Calculated properties

B2C4La (Pmma, #51) | r2SCAN meta-GGA | formation energy -0.30 eV/atom
Ca2Cd3Mg (P6_3/mmc, #194) | r2SCAN meta-GGA | density 4.80 g/cm³ | energy above competing phases -5 meV/atom | cohesive energy 1.84 eV/atom | states at Fermi level 0.46 per eV per atom
H2KNa (R-3m, #166) | HSE06 hybrid DFT | calculated least direct gap 4.78 eV
AsBiBr2Cd (P3m1, #156) | rev-vdW-DF2 | density 6.02 g/cm³